Computed values

Crystal  Space group  Functional  Result
tetragonal NpSrKO4  I4mm  r2SCAN+U  magnetic moment 0.0 μB/atom
monoclinic C7H9ClO3  P21  r2SCAN+rVV10  formation energy -0.4 eV/atom